α-cristobalite SiO2(101) with 4.9 single silanols per nm², band of the O-H stretch of weakly hydrogen-bonded OH bonded to Si (the lower in wavenumber of 2 such; one mode per cell) at the reacting site after the step O-Ru(C5H5)* + H2O + H2O → O-Ru(OH)* + CpH + H2O (earlier: RuCp2 binds at O-H and loses Cp as CpH), 1.6 nm² cell
functional: r²SCAN+rVV10
remark: such values missed their lab check in r2SCAN+rVV10; the product may have lower forms
harmonic wavenumber: 3702 cm-1
harmonic wavenumber with D in place of H: 2697 cm-1

I loss from SiH2I2* to give SiH2I* and I* on the Si-terminated (10-12) facet of NbSi2 already carrying 13.7 Si adatoms per nm², in-plane cell area 1.53 nm²
functional: rev-vdW-DF2
remark: the layer has a lower arrangement that the search missed
Si-I distance in the transition state (breaking bond): 2.68 Å
magnitude of the transition state's imaginary frequency (rigid slab): 67 cm-1
net Bader charge on the adsorbate in the transition state: -0.19 e
zero-point correction to the forward barrier: -0.03 eV

hydroxylated α-Al2O3(0001), with 5.1 terminal OH and 5.1 bridging OH per nm², surface Al atom (bonded to 4 O, and to O of the adsorbate; 1.6 Å below the adsorbate-free surface's top heavy atom) beside intact adsorbed acetic acid, coverage 0.73 per nm²
functional: r²SCAN ΔSCF on r²SCAN+rVV10 geometries
remark: a bond of the surface opens
core-level Al 2p3/2 binding-energy shift (relative to the substrate's own line): 0.71 eV
initial-state part of the Al 2p3/2 shift (relative to the substrate's own line): 0.36 eV
final-state (screening) part of the Al 2p3/2 shift (relative to the substrate's own line): 0.35 eV

RhSi (Pnma), Ga migration by the vacancy mechanism, on Si's site, paired with a vacancy of Si, axes b < a < c, rich limits set by the pure elements or spontaneous vacancies, ignoring other compounds
functional: RPBE on r²SCAN geometries
remark: the same calculation in r2SCAN missed its lab check; diffusion in real samples may be far faster
activation energy of diffusion with equilibrium vacancies (Rh-rich): 1.97 eV
activation energy of diffusion with equilibrium vacancies (Si-rich): 3.55 eV

bare Mo(110), ordered monolayer of the phosphonic acid C7H9O3P (R-PO(OH)2 → RPO3H* + ½ H2, R = benzyl), 4.09 molecules per nm², 2 per cell
functional: optB88-vdW on rev-vdW-DF2 geometries
remark: not checked against measurements; noisy by about 0.05 eV
work function of the uncoated surface: 4.85 eV

initially unpassivated tungsten (110) surface with sulfur adsorbed to an areal density of 1.2 atoms/nm², removal of one surface atom as W(g), surface area of 0.85 nm² per cell
functional: r²SCAN+rVV10
remark: not checked against measurements; an upper bound
removal energy (at the easiest site found, with any ligands taken from the surface): 10.02 eV

the reaction NiCp2* → Ni(cyclo[CCHCHCHCH])(Cp)* + H* on Ni/Si-terminated NiSi(111) precovered with 7.8 Ni per nm², 1.54 nm² cell
functional: harmonic transition-state theory on RPBE//rev-vdW-DF2
remark: the barrier may be far too high, as the path may not begin at the reactant's lowest pose; may be too fast, as any rise to the separated fragments isn't counted
log10 of the reaction probability per collision from the gas (300 °C): -3.0

PtAl2 (Fm-3m), Re migration by the vacancy mechanism, on Al's site, paired with a vacancy of Al, rich limits set by the pure elements or spontaneous vacancies, ignoring other compounds
functional: r2SCAN
remark: this method missed its lab check; a structure wasn't relaxed in its final electronic state; diffusion in real samples may be far faster
activation energy of diffusion with equilibrium vacancies (Pt-rich): 2.80 eV
activation energy of diffusion with equilibrium vacancies (Al-rich): 4.25 eV

bare (100)-oriented MgO surface, ordered monolayer of the carboxylic acid C11H5F17O2 (R-COOH → RCOO* + H*, R = 1H,1H,2H,2H-perfluorodecyl, H* on a surface anion), 2-molecule cell, 3.25 molecules/nm²
functional: rev-vdW-DF2
remark: this kind of calculation missed its lab check; such tilts were far too large
mean tilt of the tails from the surface normal: 32.5 degrees

the reaction Ru(CO)5* → Ru(CO)4* + CO* on Ru(0001) precovered with 7.5 H per nm², 1.59 nm² cell
functional: rev-vdW-DF2
remark: this method missed its lab check on clean surfaces' barriers; a ligand is bound by another atom than usual; it may split as it lands
activation barrier from the adsorbed reactant: 0.19 eV

amorphous Ga2O3, O atom (bonded to 3 Ga; 3.50 Å from the defect) at an O vacancy with one H 2.6 Å away (charge -1; as H on metal; the missing O was bonded to 4 Ga; the metals nearest to the vacant site are Ga at 1.5 Å, Ga at 1.8 Å, Ga at 2.3 Å, Ga at 2.3 Å and Ga at 3.3 Å)
functional: HSE06 on r²SCAN geometries
remark: such values missed their lab check; a learned potential made the glass; metals trap two of the electrons
quadrupole coupling C_Q of ¹⁷O: 7.27 MHz

zinc-blende CdTe (F-43m), Ge on Te's site
functional: r²SCAN+rVV10
distance from the Ge atom to its nearest neighbour, Cd (charge +2): 2.50 Å
displacement of the Ge atom from the lattice site (charge +2): 1.99 Å
distance from the Ge atom to its nearest neighbour, Cd (charge -1): 2.55 Å
displacement of the Ge atom from the lattice site (charge -1): 0.10 Å

initially unpassivated iridium (100) surface with iodine adsorbed to an areal density of 3.4 atoms/nm², reaction 1/2 I2(g) → I(surface), surface area of 1.18 nm² per cell
functional: rev-vdW-DF2//r²SCAN+rVV10
remark: r2SCAN+rVV10 missed its lab check
mean reaction energy (from zero up to this coverage): -2.32 eV
mean reaction energy (from 0.9 per nm² up to this coverage): -2.28 eV

the gas-phase protolysis ZrCl3I + HI → ZrCl2I2 + HCl
functional: ωB97X-D3(BJ)
Zr-Cl distance (reacting bond in the first reactant): 2.31 Å
Zr-Cl Mayer bond order (reacting bond in the first reactant): 1.13
Hirshfeld charge on the Zr in the first reactant: 0.56 e
H-I distance (reacting bond in the second reactant): 1.61 Å
H-I Mayer bond order (reacting bond in the second reactant): 0.99

Ga vacancy near the GaN(0001)/HfO2 interface, 3.5 Å from interface 1 on the GaN side, GaN (0001) (Ga face) meets HfO2, 4 N bonded site, EF − E_VBM(GaN) = 0, elemental reference α-Ga
functional: HSE06
remark: one site in one model; the defect moves or rebonds away from this site; includes a wider rearrangement of the stack; not converged with the cell's size; an unsure charge correction; a hybrid's energy for a metal is a doubtful reference; not checked against measurements
formation energy (charge +4): 1.72 eV

Al3Ni2 (P-3m1), Ar at a vacancy trap on the Ni sublattice, Ar coordination: 6 Al + 1 Ni, off-lattice host Al
functional: r2SCAN
remark: rough, from a coarse k-mesh
relaxation volume: 15.0 Å³

indium phosphide, Ag incorporated on the In sublattice, lowest formation energy configuration for each q
functional: r2SCAN
lowest principal value of the elastic dipole (positive if it expands the crystal) (charge -1, Fermi level at the valence band top): -5.4 eV
middle principal value of the elastic dipole (positive if it expands the crystal) (charge -1, Fermi level at the valence band top): -1.2 eV
highest principal value of the elastic dipole (positive if it expands the crystal) (charge -1, Fermi level at the valence band top): -1.2 eV

the reaction AlH(CH3)2* → Al(CH3)2* + H* on Al-terminated Al3Ta(110) precovered with 17.2 Al per nm², 1.4 nm² cell
functional: RPBE//rev-vdW-DF2
activation barrier from the adsorbed reactant: 0.50 eV
reverse activation barrier from the separately adsorbed products: 0.37 eV
energy of the transition state relative to the gas-phase reactant: -0.09 eV
energy of the transition state less that on the clean surface, both relative to the gas: 0.48 eV

bare GaAs(111)B surface in its (2×2) phase, neutral Si atom on As's site, A = 1.66 nm² per surface cell
functional: RPBE//r²SCAN+rVV10
remark: r2SCAN+rVV10 missed its lab check
segregation energy from the fifth atomic layer to an adatom's place (negative if favourable): 0.02 eV
segregation energy from the fifth atomic layer to the top atomic layer (a site that bears an adatom) (negative if favourable): -0.10 eV
segregation energy from the fifth atomic layer to the top atomic layer (a threefold site) (negative if favourable): 0.51 eV
segregation energy from the fifth atomic layer to the third atomic layer (negative if favourable): 0.02 eV

bixbyite indium oxide, Zn incorporated on the In sublattice paired with W incorporated on the In sublattice, charge +2, on the In site with 6 O at 2.13 to 2.23 Å, atom: O with 1 W at 1.83 Å and 2 In at 2.37 Å, 1.8 Å from the defect
functional: r²SCAN ΔSCF
remark: such values missed their lab check
core-level O 1s binding-energy shift (relative to the perfect crystal): 1.57 eV
initial-state part of the O 1s shift (relative to the perfect crystal): 1.74 eV
final-state (screening) part of the O 1s shift (relative to the perfect crystal): -0.17 eV

Al3Ru2 (I4/mmm), vacancy-assisted Cr migration, substitutional on the Al site, paired with V_Al
functional: PBEsol on r²SCAN geometries
magnetic moment of Cr (at the transition state): 0.95 μB

an As vacancy near the interface of Al2O3 on Ga-terminated GaAs(001), 1.7 Å into the GaAs from interface 1, the upper cation-terminated (001) face of GaAs against Al2O3, at a site bonded to 4 Ga
functional: r2SCAN
remark: one site in one model; one charge is only metastable; the defect moves or rebonds away from this site; includes a wider rearrangement of the stack; not converged with the cell's size; the same calculation in HSE06 missed its lab check
transition level above valence band of GaAs (+3/+2): -0.79 eV
transition level above valence band of GaAs (-1/-2): 1.05 eV

short-circuited ZrB2(0001)/Pca2_1-Hf0.5Zr0.5O2(001)/ZrB2(0001) heterostructure with each electrode terminated by its B plane, 8 cation planes in the ordered alloy film, lattice mismatch taken up by straining the AlB2-type ZrB2, sharp-interface monodomain model, polarization relative to the cubic fluorite parent
functional: r²SCAN+rVV10
remark: the same calculation in HSE06 missed its lab check
electron barrier (interface that the polarization points toward): 2.64 eV
hole barrier (interface that the polarization points toward): 2.02 eV

a bilayer of GaSe-type GaInS2 (S-Ga-In-S from the bottom) on SnS2 sliding from AbC AbbA to AbC BccB stacking, sites lettered from the bottom, anions in capitals, strained to a common lattice
functional: HSE06-D3(BJ) on r²SCAN+rVV10 geometries
remark: not checked against measurements
change in the electrostatic potential step (vacuum above minus below): 3.5 mV
switchable 2D polarization (half the magnitude of the change in the vertical dipole per area): 0.015 pC/m

bare Pt(111), N atom (in NH; bonded to H, and to 3 Pt of the surface) of the adsorbed product of the step NH2* → NH* + H* (earlier: NH2 is adsorbed alone), coverage 0.94 per nm²
functional: r²SCAN ΔSCF on r²SCAN+rVV10 geometries
remark: the program warned about the relaxation's electronic state; the product may have lower forms
core-level N 1s binding energy (from the Fermi level, calibrated to one measured line): 398.04 eV

SiIN(C(CH3)(NCH(CH3)2))(CH(CH3)2) on a CoSi2(110) surface with Co and Si atoms in its terminating layer
functional: rev-vdW-DF2
shortest bond from adsorbate N to surface Si: 1.94 Å
shortest bond from adsorbate Si to surface Co: 2.18 Å
shortest bond from adsorbate Si to surface Si: 2.33 Å
longest C-C bond length within the adsorbate: 1.53 Å
longest C-N bond length within the adsorbate: 1.50 Å
N-Si bond length within the adsorbate: 1.83 Å

bare monoclinic HfO2(-111), surface Hf atom (bonded to 6 O, and to O of the adsorbate; 1.2 Å below the adsorbate-free surface's top heavy atom) beside reacted tBuOH (split into C4H9O (on Hf) and H (on O)), coverage 0.76 per nm²
functional: HSE06 ΔSCF on r²SCAN+rVV10 geometries
remark: its lab check passed, but had no case like this; its calibration, in a metal, may not carry over; other products may be lower; less sure for a transition metal in a compound
core-level Hf 4f7/2 binding energy (from the vacuum level of the adsorbate-free surface, calibrated to one measured line): 21.16 eV

AlN(0001), with OH on three in four of the top Al atoms and H2O on the rest, after adsorbing 4.0 HF per nm², 1.00 nm² cell
functional: r²SCAN+rVV10
remark: a rebuilt layer, which a real surface needn't reach; the polar slab has an unscreened field; the starting surface has a lower form
mean Bader charge before the modification (surface Al bonded to 1 F of the added atoms): 2.52 e
mean Bader charge after the modification (surface Al bonded to 1 F of the added atoms): 2.53 e
mean length of the intact back bonds to N before the modification (surface Al bonded to 1 F of the added atoms): 1.895 Å
mean length of the intact back bonds to N after the modification (surface Al bonded to 1 F of the added atoms): 1.876 Å

Si-Si bond of the silicon cluster model SiH3-SiH3 undergoing oxidation by HO2⁻ in aqueous solution, pathway other than the lowest located, oxidation via two or more elementary steps, 2 additional waters treated explicitly, 1 molar etchant
functional: ωB97M-V/C-PCM//B3LYP-D4
remark: this method missed its lab check
Gibbs energy barrier at 25 °C (largest rise from the reactants or any minimum reached first): 48.4 kJ/mol

Si-Si bond oxidation by CH3CO3H with HF in aqueous solution, Si(SiH3)3-SiH3 cluster model of silicon, 3 extra explicit water molecules, etchant 1 M with components pre-complexed, non-lowest alternative, concerted one-step oxidation
functional: ωB97M-V/SMD//B3LYP-D4
remark: this method missed its lab check; a structure keeps a stray imaginary mode
Gibbs energy barrier at 25 °C (largest rise from the reactants or any minimum reached first): 116.8 kJ/mol

gas-phase oxidative addition Cu(hfac) + NH3 → CuH(hfac)(NH2), hfac: hexafluoroacetylacetonate
functional: ωB97X-D3(BJ)
remark: a species has a lower, rearranged form; a species is a high-lying triplet, not what would really form
Hirshfeld charge on the Cu in the product: 0.49 e

amorphous In-Zn mixed oxide with a molar In-to-Zn ratio of 1:3, O atom (bonded to 1 In and 3 Zn; 2.56 Å from the defect) at an O vacancy holding one H (charge -1; as H on metal; the missing O was bonded to 1 In and 3 Zn; nearest metals In at 1.7 Å, Zn at 1.9 Å, Zn at 2.0 Å, Zn at 2.2 Å and Zn at 3.1 Å)
functional: HSE06 on r²SCAN geometries
remark: such values missed their lab check; a learned potential made the glass; it may ionize in a larger cell; metals trap two of the electrons, and in HSE06 such forms are almost never as stable as charge +1
quadrupole coupling C_Q of ¹⁷O: -1.38 MHz